Tl₆LaCa₅ (Cmmm) was studied in DFT-r2SCAN, where its width of the hyperbolic frequency range equals 0.00 eV and its absorptive part ε_2 of the interband dielectric function averaged from 800 to 2500 nm equals 31.

Ti₄PN₃ (P6₃/mmc) was studied in DFT-r2SCAN, where its width of the hyperbolic frequency range equals 0.00 eV and its absorptive part ε_2 of the interband dielectric function averaged from 800 to 2500 nm equals 58.

Within DFT-r2SCAN, In₄AuBa₅ (P4/mmm) is found to have a width of the hyperbolic frequency range of 0.00 eV and an absorptive part ε_2 of the interband dielectric function averaged from 800 to 2500 nm of 27.

GaInCu₆ (Pmm2) was studied in DFT-r2SCAN, where its width of the hyperbolic frequency range equals 0.00 eV and its absorptive part ε_2 of the interband dielectric function averaged from 800 to 2500 nm equals 21.

Within DFT-r2SCAN, Al₂GaAg₅ (Pbam) is found to have a width of the hyperbolic frequency range of 0.00 eV and an absorptive part ε_2 of the interband dielectric function averaged from 800 to 2500 nm of 41.

Ir₅Y₆ (Immm) was studied in DFT-r2SCAN, where its width of the hyperbolic frequency range equals 0.00 eV and its absorptive part ε_2 of the interband dielectric function averaged from 800 to 2500 nm equals 45.

Y3Ni4Ge4 (Immm) was studied in DFT-r2SCAN, where its width of the hyperbolic frequency range equals 0.00 eV and its absorptive part ε_2 of the interband dielectric function averaged from 800 to 2500 nm equals 34.

Within DFT-r2SCAN, Zn₃Y₂Ba (P4/mmm) is found to have a width of the hyperbolic frequency range of 0.00 eV and an absorptive part ε_2 of the interband dielectric function averaged from 800 to 2500 nm of 29.

Zn₈LaCa₃ (R3m) was studied in DFT-r2SCAN, where its width of the hyperbolic frequency range equals 0.00 eV and its absorptive part ε_2 of the interband dielectric function averaged from 800 to 2500 nm equals 52.

Mg4In5Al (P4/m) was studied in DFT-r2SCAN, where its width of the hyperbolic frequency range equals 0.00 eV and its absorptive part ε_2 of the interband dielectric function averaged from 800 to 2500 nm equals 61.

Within DFT-r2SCAN, Sc4BBr3Cl2 (C2/m) is found to have a width of the hyperbolic frequency range of 0.55 eV and an absorptive part ε_2 of the interband dielectric function averaged from 800 to 2500 nm of 1.4.

Within DFT-r2SCAN, Mg₄Ca₃Sr₂ (P3̄m1) is found to have a width of the hyperbolic frequency range of 0.00 eV and an absorptive part ε_2 of the interband dielectric function averaged from 800 to 2500 nm of 22.